DFT results

[MACE-MPA-0 (machine-learned potential)] tetragonal MgNOY [No. 123]: elastic modulus C44 = 115.8 GPa, Poisson's ratio (Voigt–Reuss–Hill average) = 0.205, longitudinal sound velocity vl (polycrystalline) = 8.121 km s⁻¹, transverse acoustic velocity vT in polycrystalline form = 4.948 km s⁻¹, Debye temperature ΘD from the average sound velocity = 696.9 K
[MACE-MPA-0 (machine-learned potential)] tetragonal MgNiY₂ [No. 123]: elastic modulus C44 = 31.83 GPa, Poisson's ratio (Voigt–Reuss–Hill average) = 0.287, longitudinal sound velocity vl (polycrystalline) = 4.286 km s⁻¹, transverse acoustic velocity vT in polycrystalline form = 2.342 km s⁻¹, Debye temperature ΘD from the average sound velocity = 271.3 K
[DFT (PBEsol)] half-Heusler AsCoZr: elastic modulus C44 = 82.91 GPa, Poisson's ratio (Voigt–Reuss–Hill average) = 0.275, longitudinal sound velocity vl (polycrystalline) = 6.068 km s⁻¹, transverse acoustic velocity vT in polycrystalline form = 3.381 km s⁻¹, Debye temperature ΘD from the average sound velocity = 444.7 K
[SevenNet-l3i5 (machine-learned potential)] trigonal CMo₃N₃Ti [No. 156]: elastic modulus C44 = 74.75 GPa, Poisson's ratio (Voigt–Reuss–Hill average) = 0.340, longitudinal sound velocity vl (polycrystalline) = 7.514 km s⁻¹, transverse acoustic velocity vT in polycrystalline form = 3.696 km s⁻¹, Debye temperature ΘD from the average sound velocity = 568.9 K
[PET-OMat-S (machine-learned potential)] trigonal CdMgMo₂N₄ [No. 164]: elastic modulus C44 = 47.95 GPa, Poisson's ratio (Voigt–Reuss–Hill average) = 0.307, longitudinal sound velocity vl (polycrystalline) = 6.821 km s⁻¹, transverse acoustic velocity vT in polycrystalline form = 3.599 km s⁻¹, Debye temperature ΘD from the average sound velocity = 542.9 K
[PET-OMAD-S (machine-learned potential)] HfAlS [P4/nmm]: elastic modulus C44 = 58.66 GPa, Poisson's ratio (Voigt–Reuss–Hill average) = 0.365
[MACE-MPA-0 (machine-learned potential)] hexagonal Al₉Cu₂Sr [No. 191]: elastic modulus C44 = 31.53 GPa, Poisson's ratio (Voigt–Reuss–Hill average) = 0.314, longitudinal sound velocity vl (polycrystalline) = 5.559 km s⁻¹, transverse acoustic velocity vT in polycrystalline form = 2.894 km s⁻¹, Debye temperature ΘD from the average sound velocity = 364.2 K
[PET-MAD-S 1.6 (machine-learned potential)] tetragonal CaHNa₂Sb [No. 123]: elastic modulus C44 = 28.50 GPa, Poisson's ratio (Voigt–Reuss–Hill average) = 0.151, longitudinal sound velocity vl (polycrystalline) = 4.618 km s⁻¹, transverse acoustic velocity vT in polycrystalline form = 2.960 km s⁻¹, Debye temperature ΘD from the average sound velocity = 348.6 K
[GFN1-xTB (tight binding)] NbW6 [R-3m]: elastic modulus C44 = 119.2 GPa, Poisson's ratio (Voigt–Reuss–Hill average) = 0.298, longitudinal sound velocity vl (polycrystalline) = 5.345 km s⁻¹, transverse acoustic velocity vT in polycrystalline form = 2.867 km s⁻¹, Debye temperature ΘD from the average sound velocity = 372.7 K
[WC] AgCu [Pm-3m]: elastic modulus C44 = 81.53 GPa, Poisson's ratio (Voigt–Reuss–Hill average) = 0.402
[DFT-LDA] KNa2As [Fm-3m]: elastic modulus C44 = 20.16 GPa, Poisson's ratio (Voigt–Reuss–Hill average) = 0.237, longitudinal sound velocity vl (polycrystalline) = 4.116 km s⁻¹, transverse acoustic velocity vT in polycrystalline form = 2.417 km s⁻¹, Debye temperature ΘD from the average sound velocity = 280.1 K
[PET-MAD-S 1.6 (machine-learned potential)] rhombohedral CaPbSe₂ [No. 166]: elastic modulus C44 = 40.93 GPa, Poisson's ratio (Voigt–Reuss–Hill average) = 0.242, longitudinal sound velocity vl (polycrystalline) = 3.876 km s⁻¹, transverse acoustic velocity vT in polycrystalline form = 2.260 km s⁻¹, Debye temperature ΘD from the average sound velocity = 245.7 K